WAs₂ in P6₃/mmc
functional: HSE06
remark: without LO-TO splitting
highest Γ-point phonon frequency: 355 cm^-1

ScInSe₂ in Amm2
functional: r2SCAN
formation energy per atom: -1.1 eV/atom

KO₃ in P2₁
functional: PBEsol
formation energy per atom: -0.6 eV/atom
lab value: KO3 (I4/mcm): formation enthalpy -260.2 kJ/mol (298 K)

K₃Hf₂ZrTe₆ in Cm
functional: MACE-MPA-0 (machine-learned potential)
Hill shear modulus: 16.52 GPa
Young's modulus (Voigt–Reuss–Hill average): 42.46 GPa
highest Γ-point phonon frequency of the simulation cell: 158.0 cm^-1
mixing energy relative to KZrTe₂ and KHfTe₂ in the R3m structure: -1.686 meV/atom
ν_VRH: 0.285
longitudinal sound velocity vl (polycrystalline): 3.093 km s⁻¹

V8Rh in I4/mmm
functional: r²SCAN+SOC
remark: doubtful: it includes the strain energy of another functional's geometry
formation energy per atom: -0.2 eV/atom

In₃PtSn₈ in Pm3̄m
functional: PBEsol
formation energy per atom: 0.0 eV/atom

β-cristobalite SiO2 in I-42d, +2% uniaxial strain along [110]
functional: optB88-vdW
energy relative to the unstrained structure: 0.734 meV/atom
stress along the uniaxial loading direction (positive for tension): 0.873 GPa

AuSn in I4/mmm
functional: WC
D(E) averaged from about 0.4 eV below to about 0.4 eV above EF: 0.456 states/eV per atom

Zn₂AgB in R3m
functional: PBEsol
ρ0λ within the basal plane: 9.094 10⁻¹⁶ Ω m²
(ρλ)_c: 14.09 10⁻¹⁶ Ω m²

ordered Ti₀.₇₅Zr₀.₂₅Ru in Pmmm
functional: r²SCAN+SOC
D(E) averaged from about 0.2 eV below to about 0.2 eV above EF: 0.254 states/eV per atom

Mg₅ZnO₆ in P6̄m2, at 4 GPa
functional: PET-OMat-S (machine-learned potential)
average κL at 300 K: 30.11 W/m-K
lattice contribution to the thermal conductivity normal to the c axis at 300 K: 27.98 W/m-K
κph ∥ c at 300 K: 34.38 W/m-K
average lattice thermal conductivity of the isotopically pure crystal at 300 K: 31.46 W/m-K

SiGe₅ in P6₃mc
functional: r2SCAN
volume per atom: 22 Å³ per atom

ordered In₀.₄Ga₀.₆As₀.₆Sb₀.₄ in R3m
functional: r2SCAN
cell parameter a: 4.263 Å
lattice parameter c: 52.50 Å
ρ_calc: 5.469 g/cc
mean nearest-neighbor separation: 2.555 Å

CsMgAgS₂ in Cmme, under biaxial strain of -3% in the (010) plane
functional: PET-OMAD-S+D3(BJ) (machine-learned potential)
energy relative to the unstrained structure: 8.201 meV/atom
direction-averaged in-plane stress σip (positive for tension): -1.896 GPa

BaCuYSe₃ in P2₁/m
functional: PBEsol
compression modulus: 49 GPa

Sr₂LaNbO₆ in C2/m
functional: rev-vdW-DF2
volume per atom: 15 Å³ per atom

Cd₆SSe₂Te₃ in P3m1
functional: r2SCAN
cell parameter a: 4.459 Å
lattice parameter c: 21.85 Å
ρ_calc: 5.505 g/cc
mean nearest-neighbor separation: 2.687 Å

Co2Fe in C2/c, +1.2% uniaxial strain along [010]
functional: SevenNet-0 (machine-learned potential)
lowest zone-center optical phonon frequency (negative if imaginary): 107.2 cm^-1

Rb2HgGeSe4 in I-42m
functional: PBEsol
reciprocal of the direction-averaged inverse hole effective mass: 0.627 m₀
Hill shear modulus: 9.93 GPa
Young's modulus (Voigt–Reuss–Hill average): 25.84 GPa
elastic stiffness constant C11: 36.60 GPa
elastic stiffness constant C12: 12.40 GPa

ordered Mg₀.₄Zn₀.₆Se₀.₄Te₀.₆ in R3m
functional: r2SCAN
volume per atom: 28 Å³ per atom

LaInSi₂ in P3̄m1
functional: r2SCAN
cell parameter a: 4.317 Å
lattice parameter c: 11.78 Å
ρ_calc: 5.412 g/cc
mean nearest-neighbor separation: 2.728 Å
min. Si–1NN distance: 2.497 Å
first-shell Si bond distance (max.): 3.188 Å

MgCdZnO₃ in P3̄m1, ε_[0001] = -1%, uniaxial
functional: r2SCAN
calculated E_gap: 1.8 eV

Ga3PAsSb in P3m1
functional: PET-MAD-S 1.6 (machine-learned potential)
Hill shear modulus: 38.43 GPa
Young's modulus (Voigt–Reuss–Hill average): 95.50 GPa
elastic stiffness constant C11: 116.1 GPa
elastic stiffness constant C12: 35.68 GPa
elastic stiffness constant C13: 29.90 GPa
elastic stiffness constant C33: 133.9 GPa

LaAgMgIn₄ in P4/mmm
functional: WC
formation energy per atom: -0.3 eV/atom